Calculated properties

Indium incorporated on the carbon sublattice in 4H-SiC (P63mc) (4H polytype, hexagonal carbon site, q = +1, 2 unpaired spins, without phonon-carrier scattering, defect density 1e20 cm⁻³) was studied in HSE06 (partly with r2SCAN force constants) + T-matrix and Boltzmann transport (remark: the same calculation in r2SCAN missed its lab check on dopants that give free carriers; the defect's scattering is probably a little low; leaves out scattering by the defect's spin or reorientation; from a small supercell, whose images affect the defect strongly), where its avg. phonon-defect scattering rate (ΔIFC only, f = 2 THz) equals 0.63 ns⁻¹, its avg. phonon-defect scattering rate (ΔIFC only, f = 3 THz) equals 3.6 ns⁻¹, its avg. phonon-defect scattering rate (ΔIFC only, f = 4 THz) equals 14 ns⁻¹, its avg. phonon-defect scattering rate (ΔIFC only, f = 6 THz) equals 310 ns⁻¹, its avg. phonon-defect scattering rate (ΔIFC only, f = 8 THz) equals 220 ns⁻¹ and its avg. phonon-defect scattering rate (ΔIFC only, f = 12 THz) equals 140 ns⁻¹.

Arsenic incorporated on the gallium sublattice in beta-Ga2O3 (neutral defects on octahedrally coordinated Ga sites at 1×10²⁰ cm⁻³) was studied in PBEsol (partly with r2SCAN force constants) + T-matrix and Boltzmann transport (remark: the same calculation in r2SCAN missed its lab check; the longest shear waves are probably too slow), where its avg. phonon-defect scattering rate (ΔIFC only, f = 1 THz) equals 0.19 ns⁻¹.

Sodium incorporated on the zinc sublattice in B4 ZnO (charge state -1, free-carrier scattering neglected, defect concentration 1 × 10²⁰ cm⁻³) was studied in r2SCAN + T-matrix and Boltzmann transport (remark: this method missed its lab check on dopants that give free carriers; the defect's scattering is probably a little low), where its avg. phonon-defect scattering rate (ΔIFC only, f = 1.5 THz) equals 2.1 ns⁻¹, its avg. phonon-defect scattering rate (ΔIFC only, f = 2 THz) equals 9.1 ns⁻¹, its avg. phonon-defect scattering rate (ΔIFC only, f = 3 THz) equals 33 ns⁻¹ and its avg. phonon-defect scattering rate (ΔIFC only, f = 4 THz) equals 23 ns⁻¹.